DFT results

Calculations on the etch step (*Si)SiH(OH)2 + H2O(g) → *SiH + SiH(OH)3(g) (H2O breaking the last Si-Si back bond) on Si(111):H with one H per top Si (A = 1.15 nm² per surface cell) with ωB97M-V//r²SCAN+rVV10 with a CCSD(T) cluster correction (remark: r2SCAN+rVV10 missed its lab check on barriers) yield an activation barrier relative to the adsorbed state of 1.43 eV, a transition-state energy relative to the separated reactants of 1.05 eV and a reverse reaction barrier with the products still adsorbed of 2.19 eV.

Calculations on the reaction Si-H* + Ti(OiPr)4 → Si-Ti(OiPr)3* + iPrOH (ligand exchange on a hydrogen-ended surface) on Si0.5Ge0.5(100)-(2×1), with one H on each dimer atom (1.22 nm² cell) with HSE06-D3(BJ)//r²SCAN+rVV10 (remark: not checked against measurements; crowded by its periodic images; one random arrangement of the alloy) yield an activation barrier relative to the adsorbed state of 1.12 eV, a transition-state energy relative to the separated reactants of 0.12 eV and a reverse activation barrier measured from the adsorbed final state of 0.43 eV.

With optB88-vdW//r²SCAN+rVV10, we obtain for the reaction Ru(CO)3(tmm·H)* + H2 → RuH(CO)3* + tmm·H2 on amorphous Al2O3 substrate (OH density 7.2/nm²) after the Ru(tmm)(CO)3 precursor chemisorbs on O-H* without ligand loss to give O-Ru(CO)3(tmm·H)* (slab cell with a surface area of 1.11 nm²) (remark: not checked against measurements; one patch of a glass that a learned potential made; the precursor's own reaction is doubtful; the slab has a lower form) an activation energy from the adsorbed state of 1.48 eV, a transition-state energy relative to the separated reactants of 1.32 eV, a ΔEr for forming the adsorbed products from the non-interacting reactants of -0.43 eV, a ΔE_rxn (separated reactants → separated products) of 1.18 eV, a ΔE_rxn (separated reactants → separated products, surface annealed) of -0.44 eV and a desorption energy of the gaseous by-product of 1.60 eV.

With optB88-vdW//r²SCAN+rVV10, we obtain for the reaction BuNH2 → C4H10N* + H* (by N-H scission, opening one of the surface's Si-O bonds; BuNH2 = butylamine) on a-SiO2 with a surface OH coverage of 4.1 per nm² (slab cell with a surface area of 1.45 nm²) (remark: r2SCAN+rVV10 missed its lab check on barriers; one patch of a glass that a learned potential made; the slab has a lower form) an activation energy from the adsorbed state of 1.66 eV and a transition-state energy relative to the separated reactants of 0.16 eV.

Calculations on the reaction H* + H* → H2(g) (recombinative desorption) at two bonded surface atoms (Ga-H and As-H) on otherwise uncovered (110) surface of GaAs (lateral cell area of 1.35 nm²) with rev-vdW-DF2//r²SCAN+rVV10 (remark: r2SCAN+rVV10 missed its lab check on barriers; a higher saddle may lie on the way) yield an activation energy Ea of 1.28 eV and a reverse activation barrier measured from the adsorbed final state of 1.33 eV.

With rev-vdW-DF2//r²SCAN+rVV10, we obtain for the reaction Mo(MeCp)(CO)2(NO) → O* + C8H7MoNO2* (Mo(MeCp)(CO)2(NO) = dicarbonyl(methylcyclopentadienyl)(nitrosyl)molybdenum) on bare TiSi2 (C54) (001) (slab cell with a surface area of 1.57 nm²) (remark: r2SCAN+rVV10 missed its lab check on barriers; other bonds change too; the adsorbed molecule has a nearly broken bond; the slab has a lower form) an activation energy from the adsorbed state of 0.13 eV.

Calculations on the reaction HfCp(NMe2)3 → Hf(C5H5)(NMe2)2* + NMe2* (dissociative adsorption) on monoclinic-phase HfO2(-111) with no adsorbates (lateral cell area of 1.31 nm²) with ωB97M-V//r²SCAN+rVV10 (remark: r2SCAN+rVV10 missed its lab check on barriers; a higher saddle may lie on the way; a more strongly bound state lies off this path; the saddle covers only a later part of the step; the saddle may be that of another motion) yield an activation barrier relative to the adsorbed state of 0.96 eV and an overall reaction barrier, maximum energy rise from any state to a subsequent state of 0.96 eV.

With PBE0-D3(BJ) on r²SCAN+rVV10 geometries, we obtain for the reaction Si-O + H2O → Si-OH + H-O of one molecule with one Si-O bond in amorphous Zn2SiO4 (at one 1.66 Å bond picked as typical, with the attacked Si bonded to 4 O, and the leaving O to 2 Si and 1 Zn at angles of 120° and 121° to the bond) (remark: barely checked against measurements; a learned potential made the glass; other bonds change too; probably about 0.2 eV too low, to judge by coupled cluster on molecules; the search is unsure in glasses with a metal; the highest of 2 saddles; includes the molecule's move from another atom, where it may react more easily) an E_act with respect to the molecule's most favorable state next to the bond of 1.50 eV.

With HSE06-D3(BJ)//r²SCAN+rVV10, we obtain for the reaction SiH3CH3(g) → SiH2CH3* + H* (dissociative adsorption) at the two atoms of one dimer (bare Ge and bare Ge) on Ge(001)-(2×1):Cl surface, apart from the reacting sites (lateral cell area of 2.56 nm²) (remark: r2SCAN+rVV10 missed its lab check on barriers) an activation barrier relative to the adsorbed state of 0.82 eV, a transition-state energy relative to the separated reactants of -0.23 eV and a barrier for the reverse reaction of 1.70 eV.

With optB88-vdW//r²SCAN+rVV10, we obtain for the reaction OH* + aniline → NHPh* + H2O on hydroxylated monoclinic ZrO2(-111), with 4.5 bridging OH per nm² (1.33 nm² cell) (remark: r2SCAN+rVV10 missed its lab check on barriers; includes a rearrangement of the surface) an activation energy from the adsorbed state of 0.52 eV.

Calculations on the etch step (*N)2(*NH)SiH + H2O(g) → (*N)2(*NH)Si(OH) + H2(g) (H2O replacing H) on (0001) surface of β-Si3N4 terminated by NH2 (6.0 nm⁻²) and NH (6.0 nm⁻²) (1.50 nm² slab model) with HSE06-D3(BJ)//r²SCAN+rVV10 with a CCSD(T) cluster correction (remark: r2SCAN+rVV10 missed its lab check on barriers) yield an activation barrier relative to the adsorbed reactants of 2.36 eV, a transition-state energy relative to the separated reactants of 1.80 eV and an E(TS) − E(adsorbed products) of 3.18 eV.

Calculations on the reaction RuCpEt(CO)2 → Ru(C5H5)Et(CO)* + CO (RuCpEt(CO)2 = dicarbonyl(cyclopentadienyl)(ethyl)ruthenium) on a-Ta2O5 with a surface OH coverage of 4.7 per nm² (slab cell with a surface area of 1.27 nm²) with rev-vdW-DF2//r²SCAN+rVV10 (remark: r2SCAN+rVV10 missed its lab check on barriers; one patch of a glass that a learned potential made; the saddle may be that of another motion; the slab has a lower form) yield an activation energy from the adsorbed state of 2.28 eV and a transition-state energy relative to the separated reactants of 1.29 eV.

With rev-vdW-DF2//r²SCAN+rVV10, we obtain for the reaction H* + H* → H2(g) (recombinative desorption) at two bonded surface atoms (Ga-H and P-H) on otherwise uncovered (110) surface of In0.5Ga0.5P (lateral cell area of 1.36 nm²) (remark: r2SCAN+rVV10 missed its lab check on barriers; a higher saddle may lie on the way; one random arrangement of the alloy) an activation energy Ea of 1.54 eV and a reverse activation barrier measured from the adsorbed final state of 1.35 eV.

With rev-vdW-DF2 on r²SCAN+rVV10 geometries, we obtain for the reaction Al-O + H2O → Al-OH + H-O of one molecule with one Al-O bond in a-MgAl2O4 (at the bond with the most stable TS found) (remark: barely checked against measurements; a learned potential made the glass; probably about 0.2 eV too low, to judge by coupled cluster on molecules; the search is unsure in glasses with a metal; the molecule may have easier ways to react; includes the molecule's move from another atom, where it may react more easily) an E_act with respect to the molecule's most favorable state next to the bond of 0.61 eV.

With r²SCAN+rVV10, we obtain for the reaction SiH3(nBu) → C4H11Si* + H* (by C-H scission; SiH3(nBu) = butylsilane) on pristine W(110) (slab cell with a surface area of 1.13 nm²) (remark: this method missed its lab check on barriers; a lower path may exist) an activation energy from the adsorbed state of 0.79 eV and a transition-state energy relative to the separated reactants of -2.78 eV.

With rev-vdW-DF2//r²SCAN+rVV10, we obtain for the reaction Hf(OtBu)4 → Hf(OtBu)3* + OtBu* (Hf(OtBu)4 = tetrakis(tert-butoxo)hafnium) on a-TiO2 with a surface OH coverage of 4.1 per nm² (slab cell with a surface area of 1.46 nm²) (remark: r2SCAN+rVV10 missed its lab check on barriers; crowded by its periodic images; one patch of a glass that a learned potential made) an activation energy from the adsorbed state of 0.35 eV and a transition-state energy relative to the separated reactants of -1.66 eV.

Calculations on the reaction Hacac → acac* + H* (by O-H scission; Hacac = acetylacetone (enol)) on amorphous MoO3 with 4.1 OH per nm² (a model of molybdenum's native oxide) (1.46 nm² cell) with optB88-vdW//r²SCAN+rVV10 (remark: r2SCAN+rVV10 missed its lab check on barriers; a structure isn't fully relaxed; one patch of a glass that a learned potential made) yield an activation energy from the adsorbed state of 0.48 eV.